Within RPBE on rescaled r2SCAN geometries, a free-standing 1.73 nm thick (0001) film of Os [P63/mmc] (8 atomic layers) is found to have a g(EF), electronic density of states per atom at the Fermi level of 0.831 states/(eV atom).
Within DFT (r2SCAN), the O vacancy (V_O) in bixbyite Sc2O3 (charge state +2) (remark: such values missed their lab check) is found to have an initial-state O 1s core-level binding energy shift relative to the pristine crystal for an atom 2.5 Å from the defect center of 0.75 eV, an initial-state O 1s core-level binding-energy shift relative to the perfect crystal (single atom 2.6 Å from the defect center, lower value of the 2 inequivalent sites at that distance) of 0.64 eV, an initial-state ΔEB(O 1s) w.r.t. perfect crystal (avg. of 2 atoms at r = 2.6 Å from defect center, higher-valued of 2 site types at this r) of 0.73 eV, an initial-state O 1s core-level binding energy shift relative to the pristine crystal for an atom 2.7 Å from the defect center of 0.80 eV, an O 1s binding-energy shift from the defect-free crystal in the initial-state approximation (average of 4 atoms 3.2 Å from the defect center) of 0.49 eV and an O 1s binding-energy shift from the defect-free crystal in the initial-state approximation (average of 2 atoms 3.5 Å from the defect center) of 0.44 eV.
polar orthorhombic (Pca21) HfO2 (clamped to the polar phase's (111) plane at -1% biaxial strain, in its own lowest orientation) was studied in r2SCAN+rVV10 (remark: not checked against measurements), where its smallest pseudocubic lattice constant equals 4.999 Å, its intermediate-length cell edge in the pseudocubic setting equals 5.027 Å and its length of the longest pseudocubic cell edge equals 5.207 Å.
An O atom (bonded to 1 In, 1 Ga and 1 Zn; 3.17 Å from the defect) at an O vacancy holding one H (charge +1; as H on metal; the missing O was bonded to 1 In, 1 Ga and 1 Zn; nearest metals Zn at 1.8 Å, In at 2.0 Å, Ga at 2.8 Å, Zn at 3.0 Å and Zn at 3.3 Å) in low-density amorphous structure of InGaZnO4 at 5.24 grams per cubic centimetre was studied in HSE06 on r2SCAN geometries (remark: such values missed their lab check; a learned potential made the glass; the structure isn't a minimum in HSE06), where its NQCC C_Q for ¹⁷O equals 5.36 MHz.
the gas-phase dissociation HfF(NMe2)2⁻ → HfF(NMe2)⁻ + NMe2 was studied in ωB97M-V//ωB97X-D3(BJ) (remark: not checked against measurements), where its energy of dissociation at 0 K equals 3.77 eV.
Within RPBE//r2SCAN+rVV10, restructured a-SiO2 with OH groups after adsorption of 2.8 HCl molecules per nm² (1.45 nm² supercell) (remark: a rebuilt layer, which a real surface needn't reach; one patch of a glass that a learned potential made) is found to have a change in vacuum level on surface modification, aligned to the potential in the slab interior of 0.71 eV.
Fe interstitial migration in β-Ga2O3 [C2/m, monoclinic] (path: the lowest for long-range travel along one line, charge +3) was studied in DFT (PBEsol) (remark: not checked against measurements), where its migration energy ΔEm equals 0.59 eV.
The reaction SiH3Me → SiCH5* + H* (SiH3Me = methylsilane) on clean Si(100)-p(2×2) with buckled dimers (surface cell area 1.18 nm²) was studied in HSE06-D3(BJ)//r2SCAN+rVV10 (remark: not checked against measurements), where its adsorbed-product state energy with respect to the isolated reactants equals -2.16 eV.